Nb2ZrN3 in R32 / MS2 / density of states within about 0.4 eV of the Fermi energy: 0.328 states/eV per atom
Ru2NbZr in P4/mmm, neutral point defect Nb(Ru), 32-atom cell / r²SCAN+SOC / density of states within about 0.4 eV of the Fermi energy: 0.728 states/eV per atom
Fe4TaHf in F-43m, neutral point defect Vac(Hf), 24-atom cell / r2SCAN / density of states within about 0.4 eV of the Fermi energy: 0.599 states/eV per atom / spin polarization near the Fermi level: 1.39 % / largest atomic spin magnetic moment: 2.548 μB
Ti3GaC in Pm-3m / r²SCAN+SOC / density of states within about 0.4 eV of the Fermi energy: 0.629 states/eV per atom
Ni15Sn4Sb in P4/mmm / vdW-DF-cx (remark: doubtful: the average over energy may be far from the value at the Fermi level itself, and can even change the other way) / density of states within about 0.4 eV of the Fermi energy: 0.674 states/eV per atom
Ca3Pt4Ga4 in I-42m / vdW-DF / density of states within about 0.4 eV of the Fermi energy: 0.330 states/eV per atom
La4GeP2Se in P2/m, neutral La interstitial, 32-atom cell / HSE06 / density of states within about 0.4 eV of the Fermi energy: 0.242 states/eV per atom
HgPdLa in P31m / HSE06 / density of states within about 0.4 eV of the Fermi energy: 0.577 states/eV per atom
In2Ga2STe3 in R3m, neutral Te vacancy (next to 6 In), 32-atom cell / HSEsol / density of states within about 0.4 eV of the Fermi energy: 0.290 states/eV per atom
Pd7Cu2 in P-31m / r2SCAN / density of states within about 0.4 eV of the Fermi energy: 1.216 states/eV per atom
ScSe in P6_3/mmc / optB88-vdW / density of states within about 0.4 eV of the Fermi energy: 0.535 states/eV per atom
Mn6W2MoSi3 in C2/m / HSEsol / density of states within about 0.4 eV of the Fermi energy: 0.150 states/eV per atom / VRH shear modulus G: 188.7 GPa / VRH-averaged elastic modulus E: 471.1 GPa / ΔH_mix relative to WMn2Si (P4/mmm) and MoMn2Si (P4/mmm): 0.593 meV/atom / Voigt-Reuss-Hill Poisson ratio ν_VRH: 0.248 / aggregate compressional wave velocity V_P: 7.319 km/s
W2P3 in C2/m, Se substituting for P (site 1 of 3), 1 in 18 / r2SCAN / density of states within about 0.4 eV of the Fermi energy: 0.332 states/eV per atom
ZnCa3N in Pm-3m / LDA / density of states within about 0.4 eV of the Fermi energy: 0.651 states/eV per atom
LaNi9In2 in P4/mbm / PBEsol+SOC / density of states within about 0.4 eV of the Fermi energy: 1.280 states/eV per atom / largest atomic spin magnetic moment: 0.191 μB / largest single-atom μ_orb (magnitude): 0.021 μB
Ti5ZrHfSc in Amm2 / PBEsol / density of states within about 0.4 eV of the Fermi energy: 1.145 states/eV per atom / ΔH_mix relative to ScHfZr6 (Amm2) and ScHfTi6 (Amm2): 5.260 meV/atom
Ga4PtIr3 in P4/mmm, neutral point defect Vac(Ga) (14-fold site), 32-atom cell / PBEsol / density of states within about 0.4 eV of the Fermi energy: 0.312 states/eV per atom
Hf4N5 in I4/m, point defect C(N) (4-fold site), 1 in 20 / r²SCAN+SOC / density of states within about 0.4 eV of the Fermi energy: 0.167 states/eV per atom
Sc2Ni3Sn2 in R3m, neutral Ni vacancy (11-fold site), 28-atom cell / LDA / density of states within about 0.4 eV of the Fermi energy: 0.669 states/eV per atom
L12 Pt3Ti, point defect Li(Ti), 1 in 8 / LDA (VWN) (remark: doubtful) / density of states within about 0.4 eV of the Fermi energy: 0.449 states/eV per atom
Al4CuIr3La2 in C222, neutral point defect Cu(La), 30-atom cell / HISS / density of states within about 0.4 eV of the Fermi energy: 0.460 states/eV per atom
Zr4S5SeTe2 in Pm, point defect N(S) (site 5 of 5), 1 in 15 / HSE06+D3(BJ) / density of states within about 0.4 eV of the Fermi energy: 0.100 states/eV per atom
NiSbAs in Pmn2_1, neutral point defect Ni(As), 24-atom cell / PBEsol / density of states within about 0.4 eV of the Fermi energy: 0.457 states/eV per atom
AgAuMg2 in P4/mmm / PBEsol / density of states within about 0.4 eV of the Fermi energy: 0.284 states/eV per atom
Zr2Cu2Si2AsP in P4mm / HSE06 / density of states within about 0.4 eV of the Fermi energy: 0.145 states/eV per atom
cubic perovskite NbBaO3 in Pm-3m, point defect Rb(Ba), 1 in 8 / optPBE-vdW / density of states within about 0.4 eV of the Fermi energy: 0.271 states/eV per atom
Mo4TaSe10 in P1, point defect W(Mo) (site 3 of 4), 1 in 8 / BEEF-vdW / density of states within about 0.4 eV of the Fermi energy: 0.375 states/eV per atom
Al8Sc3La in Cm / rev-vdW-DF2 / density of states within about 0.4 eV of the Fermi energy: 0.597 states/eV per atom
AgTeF6 in P-31c / SOGGA / density of states within about 0.4 eV of the Fermi energy: 0.192 states/eV per atom
CSn3 in Pmmn / rev-vdW-DF2 / density of states within about 0.4 eV of the Fermi energy: 0.368 states/eV per atom
AlTaHf2C3 in R3m, neutral point defect C(Al), 28-atom cell / HSE06 / density of states within about 0.4 eV of the Fermi energy: 0.214 states/eV per atom
CaLa2CBi in P4/mmm, neutral point defect Bi(Ca), 30-atom cell / HSE06 / density of states within about 0.4 eV of the Fermi energy: 0.298 states/eV per atom